DFT results

an O vacancy with added 2 H near the interface of amorphous Al2O3 on amorphous InGa3Zn2O8, 0.7 Å into the amorphous Al2O3 from interface 1 by TASK (remark: one site in one model; a metastable level in HSE06; includes a wider rearrangement of the stack; the same calculation in HSE06 missed its lab check) → transition level above valence band of amorphous InGa3Zn2O8 (+1/0) 0.32 eV
O-deficient site (V_O) with added S close to the a-HfO$_{2}$/a-InGa$_{3}$Zn$_{2}$O$_{8}$ interface, 0.7 Å into the a-InGa$_{3}$Zn$_{2}$O$_{8}$ from interface 1 by HISS (remark: one site in one model; a metastable level in HSE06; the glass itself may hold the carrier; includes a wider rearrangement of the stack; its depth differs with its charge; the same calculation in HSE06 missed its lab check) → transition level above valence band of amorphous InGa3Zn2O8 (+4/+3) 3.26 eV